Simulation summary

Within (RPA+rSE)@PBEsol//r2SCAN+rVV10, the reaction OH(surface) + HCl(g) → Cl(surface) + H2O(g) on (2×1)-reconstructed Ge(100) with OH/H-capped dimers (one of each per dimer, every OH on the same side of the row) after OH→Cl exchange of 1.6 per nm² (simulation cell with a 1.28 nm² cross-section parallel to the surface) (remark: r2SCAN+rVV10 missed its lab check on metals) is found to have an average reaction energy from zero to this coverage of -0.52 eV.

The reaction HF(g) → F(surface) + 1/2 H2(g) on initially bare GaAs(110), after adsorbing 4.4 F per nm² (1.35 nm² cell) was studied in r2SCAN+rVV10 (remark: this method missed its lab check on metals; a rebuilt layer, which a real surface needn't reach), where its average reaction energy from zero to this coverage equals -0.72 eV.